Task: estimate the SOGGA result for As at the Se position (5-fold site) in Ba2Se3 (space group I4_1md) (1/18 substitution).
Answer: net spin magnetic moment per cell 1 μ_B and highest spin magnetic moment among all atomic sites 0.250 μ_B

Task: estimate the r²SCAN+rVV10 result for Sc at the Te position (next to 3 As) in Ge2As2Te5 (space group P-3m1) (1/20 substitution).
Answer: lattice constant a 4.089 Å, c-axis lattice parameter 16.84 Å, avg. dopant–NN distance (3 neighbors) 2.910 Å and relative change in mean atomic volume -1.166 %

Q: What does HSE06 give for Ni8Sb (100) (space group I4/mmm) (11.3 Å thick film)?
A: The DOS within ~0.2 eV of E_F is 0.304 states/eV per atom, the spin polarisation near the Fermi level is -23.20 % and the highest spin magnetic moment among all atomic sites is 1.018 μ_B.

Q: What does r2SCAN give for the (100) surface of Mg2HgZnSe4 (space group I-42m) (8.9 Å film)?
A: The CBM depth below vacuum is 4.47 eV.

Q: What does HSE06 give for a neutral vanadium vacancy defect (next to 8 V) in V7Ru (space group Im-3m) (supercell size: 32 atoms)?
A: The DOS within ~0.4 eV of E_F is 0.918 states/eV per atom.

Q: What does LDA give for Ca5SbP2 (space group Fmmm)?
A: The DOS within ~0.4 eV of E_F is 0.292 states/eV per atom.

Q: What does MACE-MPA-0 (machine-learned potential) give for Sc3GaO (space group Cmcm)?
A: The formation energy from the elements is -1.56 eV/atom.

Q: What does r²SCAN+SOC give for the (111) surface of CuSn2 (space group Fm-3m) (18.5 Å film)?
A: The DOS within ~0.2 eV of E_F is 0.431 states/eV per atom.

Q: What does PET-OMat-S (machine-learned potential) give for CdMo11Ir4 (space group P1) (middle pair)?
A: The pair interaction energy (negative = attractive) is 0.116 eV.

Task: estimate the MACE-MPA-0 (machine-learned potential) result for ZrNbSn (space group I4/mmm).
Answer: bulk modulus 137 GPa

Task: estimate the PET-OMAD-S (machine-learned potential) result for Sc2Au3Ag (110) (space group P4mm) (7.4 Å thick film).
Answer: specific surface energy 1.15 J m-2

Task: estimate the rVV10 result for Al at the Ge position in Mn2Ni3Ge (space group R-3m) (1/4 substitution).
Answer: DOS within ~0.4 eV of E_F 0.718 states/eV per atom, spin polarisation near the Fermi level -25.29 %, net spin magnetic moment per cell 33.03 μ_B and highest spin magnetic moment among all atomic sites 3.524 μ_B

Task: estimate the PET-MAD-S 1.6 (machine-learned potential) result for TaNb2Ru5 (space group Pbam).
Answer: formation energy from the elements -0.36 eV/atom

Task: estimate the HSE06 result for N at the P position (site 3 of 3) in In5GaP3As3 (space group Pmm2) (1/6 substitution).
Answer: substitution energy 1.71 eV

Q: What does HSE12s give for the (101) surface of AgCu5Zn4 (space group P4/mmm) (5.7 Å film)?
A: The E_vac − E_F is 4.08 eV.

Q: What does PBEsol give for Au8CdInSb6 (space group Immm)?
A: The formation energy from the elements is -0.06 eV/atom.

Task: estimate the PBEsol result for YPtAg2 (space group I4/mmm).
Answer: DOS within ~0.4 eV of E_F 0.294 states/eV per atom

Task: estimate the r2SCAN result for Ca3Zn (010) (space group Pnma) (14.9 Å thick film).
Answer: specific surface energy 0.56 J m-2

Q: What does SevenNet-l3i5 (machine-learned potential) give for Sn4Te3Se (space group Pm-3m)?
A: The formation energy from the elements is -0.31 eV/atom.

Task: estimate the BLYP result for ordered W1.5Mo0.5Cr (101) (space group P4/mmm) (11.6 Å thick film) (remark: doubtful: it includes the strain energy of another functional's geometry).
Answer: specific surface energy 2.60 J m-2

Task: estimate the DD-RSH-CAM result for Cl at the S position (site 2 of 3) in Y3CuGeS7 (space group P6_3) (1/28 substitution).
Answer: calculated electronic gap between occupied and empty levels 1.333 eV, net spin magnetic moment per cell 1 μ_B and highest spin magnetic moment among all atomic sites 0.233 μ_B

Q: What does PET-MAD-S 1.6 (machine-learned potential) give for Cd at the Ta position (site 1 of 2) in 6R-TaSe2 (1/8 substitution) (remark: doubtful: it includes the strain energy of another functional's geometry)?
A: The substitution energy is 2.35 eV.

Task: estimate the PBEsol+U result for K2NiF6 (110) (space group Fm-3m) (8.6 Å thick film).
Answer: ionization potential 8.34 eV

Q: What does r2SCAN give for neutral Al on the Ni site (site 1 of 2) in Ni2CuAl3 (space group P2_1/m) (relative to the pure elements, supercell of 24 atoms)?
A: The formation enthalpy is 2.14 eV.